First-principles data

SrLuReH₆ (space group F4̄3m) / r²SCAN / formation energy -0.55 eV/atom